Task: estimate the r2SCAN+U result for WAs2O7 [P1, No. 1].
Answer: energy of formation -1.60 eV/atom

Q: What does the study of adsorption in HSE06+D4 (starting from r2SCAN's structures) give for the YSn2Ge(041) surface [Cmcm, No. 63]?
A: The adsorption energy of O by HSE06+D4 is -0.98 eV.

Q: What does DFT-r2SCAN give for Sr16Ti15PoO48 [R-3, No. 148]?
A: The volume is 12.2 Å³/atom.

Q: What does DFT-r2SCAN give for the Zn10InGa3O16(110) surface [P2/m, No. 10]?
A: The surface energy is 1.09 J/m2.